Calculated properties

binary-encounter-Bethe (BEB) theory on G0W0 levels//ωB97X-D3(BJ) gives gaseous ZrCp(NH2) (name: amido(cyclopentadienyl)zirconium) (remark: not checked against measurements) a total electron ionization cross section at 8 eV of 1.10 Å², a total electron ionization cross section at 10 eV of 2.45 Å², a total electron ionization cross section at 12 eV of 4.15 Å², a total electron ionization cross section at 15 eV of 6.88 Å², a total electron ionization cross section at 20 eV of 11.3 Å² and a total electron ionization cross section at 30 eV of 17.1 Å².
binary-encounter-Bethe (BEB) theory on G0W0 levels//ωB97X-D3(BJ) predicts that gaseous TiMe (name: methyltitanium) (remark: not checked against measurements) has a total electron ionization cross section at 8 eV of 0.464 Å², a total electron ionization cross section at 10 eV of 1.32 Å², a total electron ionization cross section at 12 eV of 2.22 Å², a total electron ionization cross section at 15 eV of 3.62 Å², a total electron ionization cross section at 20 eV of 5.54 Å² and a total electron ionization cross section at 30 eV of 7.73 Å².
binary-encounter-Bethe (BEB) theory on G0W0 levels//ωB97X-D3(BJ) predicts that gaseous ZnEt(NEtMe) (name: ethyl(ethylmethylamido)zinc) (remark: not checked against measurements) has a total electron ionization cross section at 8 eV of 0.0572 Å², a total electron ionization cross section at 10 eV of 0.501 Å², a total electron ionization cross section at 12 eV of 1.19 Å², a total electron ionization cross section at 15 eV of 3.19 Å², a total electron ionization cross section at 20 eV of 7.49 Å² and a total electron ionization cross section at 30 eV of 13.8 Å².
binary-encounter-Bethe (BEB) theory on G0W0 levels//ωB97X-D3(BJ) gives gaseous TiEt (name: ethyltitanium) (remark: not checked against measurements) a total electron ionization cross section at 8 eV of 0.513 Å², a total electron ionization cross section at 10 eV of 1.52 Å², a total electron ionization cross section at 12 eV of 2.48 Å², a total electron ionization cross section at 15 eV of 4.20 Å², a total electron ionization cross section at 20 eV of 6.81 Å² and a total electron ionization cross section at 30 eV of 9.98 Å².